{"formula": "CaNi2Ga", "sg": "R-3m", "xc": "rSCAN", "formation energy [eV/atom]": -0.38}
{"formula": "Ta2Mo2CN3", "sg": "Pm", "xc": "PBEsol", "formation energy [eV/atom]": -0.85}
{"formula": "WMoRh2", "sg": "P4/mmm", "xc": "RPA@r2SCAN", "formation energy [eV/atom]": -0.16}
{"formula": "ScZr2Al6", "sg": "P6/mmm", "xc": "LAK", "remark": "doubtful: it includes the strain energy of another functional's geometry", "formation energy [eV/atom]": -0.51}
{"formula": "BaAu2As2", "sg": "P21/m", "xc": "r²SCAN", "formation energy [eV/atom]": -0.63}
{"formula": "ZnCd2HgSe4", "sg": "Cm", "xc": "r²SCAN", "formation energy [eV/atom]": -0.64}
{"formula": "SrCaAl4O8", "sg": "Pm", "xc": "r2SCAN+rVV10", "formation energy [eV/atom]": -3.35}
{"formula": "MgAs4O8", "sg": "P-1", "xc": "PBEsol+D3(BJ)", "remark": "doubtful: it includes the strain energy of another functional's geometry", "formation energy [eV/atom]": -1.36}
{"formula": "HfZr2Pt3Sn3", "sg": "Amm2", "xc": "BEEF-vdW", "formation energy [eV/atom]": -0.71}
{"formula": "Li2TlCl3", "sg": "Immm", "xc": "PET-MAD-S 1.6 (machine-learned potential)", "formation energy [eV/atom]": -1.78}
{"formula": "BeHg3Se2Te2", "sg": "Pmm2", "xc": "TM", "formation energy [eV/atom]": -0.14}
{"formula": "BaPdO3", "sg": "P63mc", "xc": "HSE06", "formation energy [eV/atom]": -1.46}
{"formula": "Sc2SeS", "sg": "P63/mmc", "xc": "MACE-MPA-0 (machine-learned potential)", "formation energy [eV/atom]": -1.77}
{"formula": "WPtRu", "sg": "P4/nmm", "xc": "HSE06", "formation energy [eV/atom]": -0.08}
{"formula": "Hg3STe2", "sg": "Imm2", "xc": "PBEsol", "formation energy [eV/atom]": -0.15}
{"formula": "Ca2LaBiO6", "sg": "C2/m", "xc": "MACE-MPA-0 (machine-learned potential)", "formation energy [eV/atom]": -2.52}